Calculated properties

hydroxylated α-cristobalite SiO<sub>2</sub>(101) with 4.9 single silanols per nm², reaction O-H* + Si(nPr)(OMe)3 → O-Si(OMe)3* + C3H8 (first ligand exchange), 1.63 nm² cell by transition-state theory on rev-vdW-DF2//r2SCAN+rVV10 (remark: r2SCAN+rVV10 missed its lab check on barriers; a higher saddle may lie on the way) -> log₁₀ of the first-order rate constant for reaction from the adsorbed state, in s⁻¹, at 100 °C -13.6, log₁₀ of the first-order rate constant for reaction from the adsorbed state, in s⁻¹, at 200 °C -8.2, log₁₀ of the first-order rate constant for reaction from the adsorbed state, in s⁻¹, at 300 °C -4.6, log₁₀ of the first-order rate constant for reaction from the adsorbed state, in s⁻¹, at 400 °C -2.2
(001)-(2×1) surface of Ge with a Si surface layer one atom thick, clean away from the reaction site, reaction Cl* + H* → HCl(g) (recombinative desorption) at neighbouring atoms of two dimers in one row (Si-Cl and Si-H), 2.56 nm² cell by transition-state theory on RPBE//r2SCAN+rVV10 (remark: r2SCAN+rVV10 missed its lab check on barriers; a state with two lone dangling bonds may have a lower, spin-polarized form; the products lie above the transition state; the saddle may be that of another motion) -> log10 k (k in s⁻¹) at 300 °C -3.2, log10 k (k in s⁻¹) at 400 °C -0.7, log10 k (k in s⁻¹) at 500 °C 1.2
otherwise H-covered Si(110), reaction AsH3(g) → AsH2* + H* (dissociative adsorption) at two bonded surface atoms (bare Si and bare Si), 1.25 nm² cell by transition-state theory on rev-vdW-DF2//r2SCAN+rVV10 (remark: r2SCAN+rVV10 missed its lab check on barriers) -> log₁₀ of the first-order rate constant for reaction from the adsorbed state, in s⁻¹, at 800 °C 11.3, log₁₀ of the first-order rate constant for reaction from the adsorbed state, in s⁻¹, at 1000 °C 11.6
AlN(0001), with OH on three in four of the top Al atoms and H2O on the rest, etch step *Al + *OH + HF(g) → *Al-F + H2O(g) (HF turning OH into H2O), 1.00 nm² cell by transition-state theory on rev-vdW-DF2//r2SCAN+rVV10 (remark: not checked against measurements; other bonds change too; the polar slab has an unscreened field; the surface is metastable, as it has a lower form) -> log10 of the first-order rate constant in s⁻¹ for reaction of the adsorbed reactant at 25 °C 2.3, log10 of the first-order rate constant in s⁻¹ for reaction of the adsorbed reactant at 250 °C 6.5, log10 of the first-order rate constant in s⁻¹ for reaction of the adsorbed reactant at 600 °C 8.7
β-Si<sub>3</sub>N<sub>4</sub>(0001) (OH: 6.0 nm⁻², NH: 6.0 nm⁻²), etch step (*N)2(*NH)SiF + HF(g) + H2O(g) → (*N)2SiF2···*NH2 + H2O(g) (HF adding across the Si-N back bond (to *NH), with H2O as the proton's relay), 1.50 nm² cell by transition-state theory on HSE06-D3(BJ)//r2SCAN+rVV10 with a CCSD(T) cluster correction (remark: r2SCAN+rVV10 missed its lab check on barriers; a higher saddle may lie on the way; a lower path may exist; the surface is metastable, as it has a lower form) -> base-10 logarithm of the first-order rate constant in s⁻¹ for reaction of the adsorbed reactant at 25 °C -19.9, base-10 logarithm of the first-order rate constant in s⁻¹ for reaction of the adsorbed reactant at 250 °C -6.8, base-10 logarithm of the first-order rate constant in s⁻¹ for reaction of the adsorbed reactant at 600 °C 0.1
clean Ge(001) 2×1, reaction GaCl3(g) → GaCl2* + Cl* (dissociative adsorption; the two halves go to opposite ends of two neighbouring dimers) at whichever two nearby dimer atoms give the lowest path (bare Ge and bare Ge), 2.56 nm² cell by transition-state theory on rev-vdW-DF2//r2SCAN+rVV10 (remark: r2SCAN+rVV10 missed its lab check on barriers; a higher saddle may lie on the way; a lower path may exist) -> log₁₀ of the first-order rate constant for reaction from the adsorbed state, in s⁻¹, at 300 °C 8.3, log₁₀ of the first-order rate constant for reaction from the adsorbed state, in s⁻¹, at 400 °C 8.9, log₁₀ of the first-order rate constant for reaction from the adsorbed state, in s⁻¹, at 500 °C 9.3
OH-covered a-Al<sub>2</sub>O<sub>3</sub> with 7.2 OH nm⁻², reaction O-H* + HfCl4 → O-HfCl3* + HCl (first ligand exchange), 1.11 nm² cell by transition-state theory on HSE06-D3(BJ)//r2SCAN+rVV10 (remark: r2SCAN+rVV10 missed its lab check on barriers; one patch of a glass that a learned potential made; other bonds change too; the products lie above the transition state; the saddle may be that of another motion) -> log₁₀ of the first-order rate constant for reaction from the adsorbed state, in s⁻¹, at 100 °C 4.5, log₁₀ of the first-order rate constant for reaction from the adsorbed state, in s⁻¹, at 200 °C 6.6, log₁₀ of the first-order rate constant for reaction from the adsorbed state, in s⁻¹, at 300 °C 8.1, log₁₀ of the first-order rate constant for reaction from the adsorbed state, in s⁻¹, at 400 °C 9.1
GaN (10-10) surface, otherwise clean, reaction CH3* + H* → CH2* + H2(g) (elimination from an adsorbed fragment; the group's H leaves with the other site's H) at two bonded surface atoms (Ga-CH3 and N-H), 1.32 nm² cell by transition-state theory on r2SCAN+rVV10 (remark: not checked against measurements) -> log10 k (k in s⁻¹) at 700 °C -9.2, log10 k (k in s⁻¹) at 900 °C -5.3, log10 k (k in s⁻¹) at 1100 °C -2.6
amorphous InGaZnO4 with 6.9 OH per nm², reaction O-AlMe2* + H2O → O-AlMe(OH)* + CH4 (co-reactant's ligand exchange; following O-H* + AlMe3 → O-AlMe2* + CH4; the grafted Al is bonded to one O and one OH of the surface), 1.16 nm² cell by transition-state theory on HSE06-D3(BJ)//r2SCAN+rVV10 (remark: r2SCAN+rVV10 missed its lab check on barriers; one patch of a glass that a learned potential made; other bonds change too; the barrier may be largely the molecule's release from another site) -> log₁₀ of the first-order rate constant for reaction from the adsorbed state, in s⁻¹, at 300 °C 5.2, log₁₀ of the first-order rate constant for reaction from the adsorbed state, in s⁻¹, at 400 °C 6.3
clean bixbyite Y<sub>2</sub>O<sub>3</sub>(111), ligand transfer O* + SOCl2 → O-SOCl* + Cl*, which hands Cl to a top Y atom (originally bonded to 5 O), 1.94 nm² cell by transition-state theory on HSE06-D3(BJ)//r2SCAN+rVV10 (remark: not checked against measurements; a lower path may exist) -> log10 of the first-order rate constant in s⁻¹ for reaction of the adsorbed reactant at 150 °C 5.9, log10 of the first-order rate constant in s⁻¹ for reaction of the adsorbed reactant at 250 °C 7.1, log10 of the first-order rate constant in s⁻¹ for reaction of the adsorbed reactant at 350 °C 8.0
adsorbate-free m-HfO<sub>2</sub>(-111), ligand transfer O* + PCl3 → O-PCl2* + Cl*, which hands Cl to a top Hf atom (originally bonded to 6 O), 1.31 nm² cell by transition-state theory on rev-vdW-DF2//r2SCAN+rVV10 (remark: not checked against measurements; the ligand ends on another atom) -> log10 of the first-order rate constant in s⁻¹ for reaction of the adsorbed reactant at 150 °C 12.0
H-covered 4H-SiC(000-1) with bilayer steps, apart from the reacting sites, reaction SiHCl3(g) → SiHCl2* + Cl* (dissociative adsorption) at two neighbouring atoms of a step's edge (bare Si and bare Si), 2.62 nm² cell by transition-state theory on r2SCAN+rVV10 (remark: this method missed its lab check on barriers; a lower path may exist; a spin crossing wasn't calculated; its electronic state is in doubt) -> log₁₀ of the first-order rate constant for reaction from the adsorbed state, in s⁻¹, at 1100 °C 11.4
Ru(0001)-(2×2)-O surface (0.25 ML, hcp sites), reaction H2O → OH* + H* (dissociative adsorption), 1.01 nm² cell by transition-state theory on RPBE//r2SCAN+rVV10 (remark: r2SCAN+rVV10 missed its lab check on barriers) -> log₁₀ of the first-order rate constant for reaction from the adsorbed state, in s⁻¹, at 300 °C 6.7, log₁₀ of the first-order rate constant for reaction from the adsorbed state, in s⁻¹, at 400 °C 7.6
Mo(110) with 5.4 Cl per nm² on its terrace, etch step *MoOCl3 + *Cl → MoOCl4(g) (the Mo is an adatom, and takes Cl from the terrace), 1.12 nm² cell by transition-state theory on RPBE//r2SCAN+rVV10 (remark: not checked against measurements; the products lie above the transition state; the saddle may be that of another motion) -> log10 k for crossing the barrier at 25 °C (k in s⁻¹) 1.4, log10 k for crossing the barrier at 250 °C (k in s⁻¹) 6.2, log10 k for crossing the barrier at 600 °C (k in s⁻¹) 8.7
clean Si(001)-2×1, with one Sn atom in the nearest like top site that isn't bonded to the site, reaction SiH2Cl2(g) → SiHCl2* + H* (dissociative adsorption) at the two atoms of one dimer (bare Si and bare Si), 2.36 nm² cell by transition-state theory on r2SCAN+rVV10 (remark: this method missed its lab check on barriers) -> log₁₀ of the first-order rate constant for reaction from the adsorbed state, in s⁻¹, at 800 °C 10.6, log₁₀ of the first-order rate constant for reaction from the adsorbed state, in s⁻¹, at 1000 °C 10.8
H-terminated Si<sub>0.75</sub>Ge<sub>0.25</sub>(001)-(2×1), pseudomorphically strained to Si (−1.0%), reaction H* + H* → H2(g) (recombinative desorption) at neighbouring atoms of two dimers in one row (Si-H and Ge-H), 2.36 nm² cell by transition-state theory on HSE06-D3(BJ)//r2SCAN+rVV10 (remark: r2SCAN+rVV10 missed its lab check on barriers; one random arrangement of the alloy) -> log10 k (k in s⁻¹) at 400 °C -0.7, log10 k (k in s⁻¹) at 600 °C 2.8, log10 k (k in s⁻¹) at 800 °C 5.0, log10 k (k in s⁻¹) at 1000 °C 6.5